{"formula": "H-capped Ge(110) with H bonded 1:1 to the top-layer Ge atoms", "xc": "HSE06 ΔSCF on r2SCAN+rVV10 geometries", "remark": "a 3p hole stands in for the 3d one", "interior Ge 3d5/2 BE (depth ≈ 4 Å, vs. E_vac, one-point calibration to experiment) [eV]": 33.73}